Computed values

tetragonal Ir5Ga4Al (P4/mmm, tetragonal) was studied in r2SCAN, where its bulk modulus equals 244 GPa.

Within r2SCAN, tetragonal Yb5Ag3 (I4/mcm, tetragonal) is found to have a permittivity at 633 nm (ε1) of -11 and a permittivity at 633 nm (ε2) of 14.

Within r2SCAN+rVV10, monoclinic Tl3ErSc2Te6 (C2/m, monoclinic) is found to have an electron density of states mass of 4.0 m_e, an effective density of conduction states at 300 K of 2e+20 per cm³, a distance to the next conduction band of 0.04 eV, a hole mass of 0.20 m_e, a hole density of states mass of 0.21 m_e and an effective density of valence states at 300 K of 2.4e+18 per cm³.

tetragonal MgNiIr4Ga2 (P4/mmm, tetragonal) was studied in r2SCAN, where its electrons per atom (filled shells, Ga 4p) equals 2.5 and its band centre from the Fermi level (filled shells, Ga 4p) equals -4.59 eV.

Within r2SCAN, orthorhombic SrPdGe2 (Cmcm, orthorhombic) is found to have a nearest neighbours (Pd–Ge) of 2.51 Å and a nearest neighbours (Sr–Ge) of 3.33 Å.

MgHf2Au6 (C2/m) was studied in r2SCAN, where its interband ε2 (3 eV) equals 15 and its interband ε2 (5 eV) equals 8.9.

Within r2SCAN+rVV10, C14H15N3O4S (P-1) is found to have a mean electron effective mass of 26.00 electron masses.

rhombohedral RbK2LaF6 (R3, rhombohedral) was studied in r2SCAN, where its formation energy equals -3.51 eV per atom.

orthorhombic ZrCo5B2 (Immm, orthorhombic) was studied in r2SCAN, where its interband ε2 (3 eV) equals 16 and its interband ε2 (5 eV) equals 8.1.

Within r2SCAN, tetragonal Gd2VO4(AsO4) (I-4m2, tetragonal) is found to have a quadrupole coupling size (As) of 24.8 MHz and a highest NQR line (As) of 12.4 MHz.

Within r2SCAN+U+rVV10, triclinic CsMnSn2Cl8 (P-1, triclinic) is found to have a nearest neighbours (Mn–Cl) of 2.28 Å, a nearest neighbours (Sn–Cl) of 2.56 Å and a nearest neighbours (Cs–Cl) of 3.46 Å.

trigonal NaRhSe2 (P-3m1, trigonal) was studied in r2SCAN, where its distance to the next valence band equals 0.18 eV.

Within r2SCAN+rVV10, monoclinic C5H5BrCuIN2 (P21/c, monoclinic) is found to have a formation energy of -0.07 eV per atom.

monoclinic Sr4PtIn (C2/c, monoclinic) was studied in r2SCAN, where its resistivity times mean free path along worst axis equals 40.4 ×10⁻¹⁶ Ω m².

Within r2SCAN, orthorhombic Cu5Ga3 (Cmmm, orthorhombic) is found to have a colour CIELAB (L*) of 90, a colour CIELAB (a*) of -3, a colour CIELAB (b*) of 10 and a colour CIELAB (C*) of 10.

Within r2SCAN+rVV10, Na2Ce2NpS6 (C2/m) is found to have an energy above hull of 63 meV/atom, a cohesive energy of 5.10 eV/atom, a density of 4.40 g/cm³ and a formation energy with spin-orbit coupling of -1.977 eV/atom.